We ran rev-vdW-DF2 on cyclo[CH(SiCl2)CHCHCHCH]* → cyclo[CH(SiCl)CHCHCHCH]* + Cl* on Si-terminated tetragonal MoSi2(112) (remark: the surface itself rearranges) and found that its r(Si···Cl) of the scissile bond in the transition structure is 2.92 Å, its rigid-slab imaginary frequency at the first-order saddle point, given as a positive number is 84 cm⁻¹, its net atomic Bader charges summed over the adsorbate in the transition state is -2.73 e and its ZPVE correction to the forward barrier height is -0.02 eV. When SiCl3CH3* dissociation to SiCl2CH3* + Cl* on Si-terminated IrSi(011) (cell axes ordered b < a < c) is calculated with rev-vdW-DF2 (remark: further bonds break past the saddle), the r(Si···Cl) of the scissile bond in the transition structure is 2.23 Å, the rigid-slab imaginary frequency at the first-order saddle point, given as a positive number is 92 cm⁻¹, the net atomic Bader charges summed over the adsorbate in the transition state is -0.30 e and the ZPVE correction to the forward barrier height is -0.02 eV. When the reaction Si2Cl6* → SiCl2SiCl3* + Cl* on Si-terminated CoSi2(111) precovered with 2.0 Co(Cp) per nm² (1.49 nm² cell) is calculated with rev-vdW-DF2 (remark: the barrier may be too low, as DFT didn't follow the whole path), the r(Si···Cl) of the scissile bond in the transition structure is 2.62 Å, the rigid-slab imaginary frequency at the first-order saddle point, given as a positive number is 108 cm⁻¹, the net atomic Bader charges summed over the adsorbate in the transition state is -0.89 e and the ZPVE correction to the forward barrier height is -0.06 eV. We ran rev-vdW-DF2 on surface decomposition of Si2Cl6* to SiCl2SiCl3* + Cl* on the Si termination of TiSi2(111) in the C54 phase and found that its r(Si···Cl) of the scissile bond in the transition structure is 2.34 Å, its rigid-slab imaginary frequency at the first-order saddle point, given as a positive number is 42 cm⁻¹, its net atomic Bader charges summed over the adsorbate in the transition state is -0.54 e and its ZPVE correction to the forward barrier height is -0.03 eV.